Simulation summary

- Cd$_{2}$GeS$_{4}$ (I$\bar{4}$2m): MACE-MPA-0 (machine-learned potential) average volume per atom 26.1 Å³/atom
- Cs4IrO4 (C2/m): PBEsol+SOC net spin moment 0.29 Bohr magnetons per atom
- Ti$_{2}$TaSi$_{3}$ (Pmmm): MACE-MPA-0 (machine-learned potential) ΔH$_{f}$ -0.39 eV per atom
- Li$_{2}$ReBr$_{2}$Cl$_{4}$ (P$\bar{1}$): HSE06 hybrid DFT (remark: not the ground state) net spin moment 0.33 Bohr magnetons per atom
- CdSnZn$_{2}$Te$_{4}$ (I$\bar{4}$), +0.75% uniaxial strain along [001]: DFT (PBEsol) E$_{strained}$ − E$_{unstrained}$ 0.098 meV/atom, longitudinal stress in uniaxial tension (+) or compression (−) 0.127 GPa
- VMo2CrO6 (R3), at 2 GPa: r2SCAN meta-GGA average volume per atom 9.7 Å³/atom
- HfPdNi2Ge2 (P4mm), +1% biaxial strain in the (001) plane: r2SCAN meta-GGA E$_{strained}$ − E$_{unstrained}$ 1.189 meV/atom, mean in-plane normal stress in the tension-positive convention 1.234 GPa
- TaMo$_{5}$Rh$_{2}$ (P$\bar{4}$m2): MACE-MPA-0 (machine-learned potential) C44 57.43 GPa, Voigt-Reuss-Hill Poisson ratio ν$_{VRH}$ 0.367, polycrystalline longitudinal sound velocity 5.646 km s⁻¹, transverse wave speed c$_{T}$ in a polycrystalline solid 2.586 km s⁻¹, Debye temperature (elastic) 346.8 K
- B$_{2}$NP (I$\bar{4}$2d), -1% uniaxial strain along [100]: vdW-DF-cx computed E$_{g}$ (direct) 2.340 eV
- FrHO (Cmc2$_{1}$): DFT (PBEsol) (remark: without LO-TO splitting) highest phonon wavenumber at q = 0 (without LO–TO splitting) 3303 cm⁻¹
- TiRuNiAl (F$\bar{4}$3m): RPA@r2SCAN ΔH$_{f}$ -0.66 eV per atom
- AgHg$_{2}$InTe$_{4}$ (I$\bar{4}$2m): DFT (PBEsol) bulk modulus B$_{0}$ 43 GPa